zircon (ZrSiO₄), pair made of a La substitutional on Zr and the H interstitial, charge +1, spin 1/2, about C1 symmetry, nucleus: H with 1 O at 0.99 Å, part of the defect, 5.44 Å from the atom with the most spin / r²SCAN on HSE06 geometries (remark: this charge is never the stable one) / A_iso(¹H): 0.03 MHz / ¹H dipolar hyperfine coupling T (A∥ = a_iso + 2T): 0.40 MHz / integrated spin magnetization in the atom's Voronoi volume: 0.000 electrons